First-principles data

Calculations on AuSn3Sb [P21/c] with PBEsol yield an average DOS within approximately ±0.4 eV of the Fermi level of 0.441 states/eV per atom.
With rVV10, we obtain for an Y substitutional on In in Bi2Te3-type In2Te3 (1/14 substitution) (remark: doubtful: it relaxed to a cell whose proportions differ from the given one's by over 8%) an average DOS within approximately ±0.4 eV of the Fermi level of 0.403 states/eV per atom.